First-principles data

Task: estimate the DD-RSH-CAM result for iron replacing molybdenum in molybdenite (MoS2) [#194].
Answer: distance from the Fe atom to its nearest neighbour, S (charge 0) 2.41 Å, displacement of the Fe atom from the lattice site (charge 0) 0.02 Å, distance from the Fe atom to its nearest neighbour, S (charge -1) 2.41 Å, displacement of the Fe atom from the lattice site (charge -1) 0.04 Å, distance from the Fe atom to its nearest neighbour, S (charge -2) 2.39 Å and displacement of the Fe atom from the lattice site (charge -2) 0.01 Å